Computed values

## alpha-GaN, Mn on the Ga site adjacent to Zn on the Ga site, charge +1, spin 1, about Cs symmetry, nucleus: N with 1 Mn at 1.75 Å, 2 Ga at 2.02 Å and 1 Zn at 2.18 Å, 1.75 Å from the atom with the most spin
r²SCAN on HSE06 geometries results
remark: in a test radical the isotropic part was over 25% off the all-electron value
¹⁴N isotropic hyperfine coupling constant: -1.06 MHz
¹⁴N anisotropic hyperfine constant b (A∥ = a + 2b): -1.86 MHz

## 2H-AlN, Ge on the Al site adjacent to Mg on the Al site, charge +1, spin 1/2, about Cs symmetry, nucleus: N with 4 Al at 1.89 to 1.90 Å, 2.9 Å from the atom with the most spin, mean of 2 alike
r²SCAN on HSE06 geometries results
remark: in a test radical the isotropic part was over 25% off the all-electron value
¹⁴N isotropic hyperfine coupling constant: 3.60 MHz
¹⁴N anisotropic hyperfine constant b (A∥ = a + 2b): 3.47 MHz